First-principles data

Compound & Symmetry & Case & Theory & Remark & Result \\
\hline
MgZnSi2As4 & I-4 & - & HSE06 & - & calculated bandgap 1.8 eV \\
Ni$_{2}$MoO$_{6}$ & P1 & - & r2SCAN+U & - & calculated bandgap 0.8 eV \\
Co$_{2}$Ga$_{3}$ & I4/mmm & - & r2SCAN & - & formation energy per atom -0.1 eV/atom \\
strontium arsenide & R$\bar{3}$c & - & SCAN & - & volume per atom 37 A^3/atom \\
PtO(SeO$_{4}$) & P2$_{1}$2$_{1}$2$_{1}$ & - & r2SCAN+rVV10 & - & formation energy per atom -0.5 eV/atom \\
Ge$_{2}$SiO$_{6}$ & P4$_{2}$/mnm & (1 1 0) slab & r2SCAN & - & ionization potential (IP) 8.2 eV \\
Y2Th2Cr8Al5GeC6 & Amm2 & - & r2SCAN & the magnetic order is undecided & maximum local magnetic moment 1.80 Bohr magnetons; saturation magnetization 0.01 T; magnitude of the spin polarisation of the Fermi-level density of states 23 %; energy advantage of parallel spin alignment over the best alternative arrangement -130 meV per magnetic atom \\
Ca$_{3}$TiOS$_{4}$ & Pca2$_{1}$ & - & r2SCAN & - & calculated density 2.62 g/cm³; energy above the convex hull of competing phases 163 meV/atom; cohesion energy 5.13 eV/atom \\
BC$_{3}$N & P3m1 & - & r2SCAN & - & volume per atom 8 A^3/atom \\
NaBi & P4/mmm & (210) surface & r2SCAN+rVV10 & - & γ$_{surf}$ 0.5 J/m² \\
LaTiN$_{2}$ & P4/nmm & double counting: following, bands: pbesol, kelvin: 600 & PBEsol+DMFT at 600 K, paramagnetic & - & band gap of the paramagnetic state from DMFT 0.0 eV; m*/m$_{DFT}$ from DMFT 1.00; Sommerfeld coefficient γ per formula unit from DMFT 2.7 mJ/(mol K²); largest long-lived local moment of the paramagnet along a single axis from dynamical mean-field theory 0.10 Bohr magnetons; largest instantaneous local magnetic moment along one axis from DMFT 1.35 Bohr magnetons \\
MnCoB & Fmmm & (0 0 1) slab & r2SCAN & - & γ$_{surf}$ 2.7 J/m² \\